Calculated properties

At the rev-vdW-DF2 level, CH3C(C)CH3 on Ru(10-11) shows a net Bader charge on the adsorbate of -0.54 e, a work function change on adsorption (one adsorbate per 0.93 nm²) of -0.61 eV and a highest harmonic wavenumber of the adsorbate of 2986 cm-1.